{"formula": "UMoB4", "sg": "Cmmm", "xc": "PBEsol", "ρ_calc [g/cm3]": 10.24, "DOS(E_F) [per eV per atom]": 0.90}